Within LDA, Pt-site Fe (Fe_Pt) in 1T-PtS2 in P-3m1 (5.56% Fe) (remark: doubtful: the moment doesn't fit the electron count, so bands are partly filled on this k-mesh) is found to have a total spin magnetic moment of the cell of 1.455 μB and a maximum local spin moment of 1.163 μB.
Au-site Ga (Ga_Au) in HfAuAg intermetallic in P4/nmm (1 in 8) was studied in r²SCAN, where its energy of substitution equals 0.7 eV.
Within HSE, the (100) face of CsTaSBr4 in C2 (11.3 Å film) (remark: doubtful: it includes the strain energy of another functional's geometry) is found to have a surface energy γ of 0.0 J m⁻².
the europium cobalt phosphide EuCo2P2 in I4/mmm was studied in GGA-PBEsol, where its magnetic moment equals 1.6 Bohr magnetons per atom.
Cs2K2Mg4Sb3As in I4mm was studied in GGA-PBEsol, where its longitudinal acoustic velocity (polycrystalline average) equals 3.131 km/s, its aggregate shear-wave velocity VS equals 1.816 km/s and its Debye temperature from elastic constants equals 187.9 K.
Within GGA-PBEsol, a neutral Nb vacancy (V_Nb) in a sheet of NbSe2I2 (30-atom cell, from the pure elements) is found to have a formation energy of 4.3 eV.
A neutral Se interstitial (Se_i) in Be2Zn3SSe4 in I-4m2 (50-atom cell, from the pure elements) was studied in SOGGA11 (remark: doubtful: it includes the strain energy of another functional's geometry), where its formation energy equals 2.1 eV.
A neutral Y-on-Zn antisite (Y_Zn) in Y3Zn2Ga intermetallic in P4/mmm (24-atom cell, from the pure elements) was studied in HSE (remark: doubtful: it includes the strain energy of another functional's geometry), where its formation energy equals 2.4 eV.